We ran r²SCAN on an O atom (bonded to 2 In, 1 Ga and 1 Zn; 3.08 Å from the defect) at an O vacancy (charge 0; the missing O was bonded to 1 In, 1 Ga and 2 Zn; nearest metals In at 1.7 Å, Zn at 1.9 Å, Zn at 2.1 Å, Ga at 2.6 Å and In at 3.3 Å) in InGaZnO₄ (amorphous) (remark: such values missed their lab check; a learned potential made the glass; the sign means little, as η is near 1) and found that its ¹⁷O quadrupolar coupling constant C_Q is -2.11 MHz and its η (EFG) is 0.93.